With r²SCAN, we obtain for a Ga atom (bonded to 4 O; 3.79 Å from the defect) at an O vacancy (charge 0; the missing O was bonded to 1 In, 1 Ga and 1 Zn; nearest metals Ga at 1.4 Å, Zn at 1.8 Å, In at 2.2 Å, Zn at 3.0 Å and In at 3.5 Å) in low-density amorphous InGaZnO4 (5.24 g/cm³) (remark: not checked against measurements; a learned potential made the glass; with the core hole its sign may differ) an initial-state Ga 1s core-level shift (CLS) from the mean Ga binding energy in the defect-free film of -0.06 eV and an initial-state ΔBE(Ga 1s) vs. the same atom without the defect of -0.17 eV.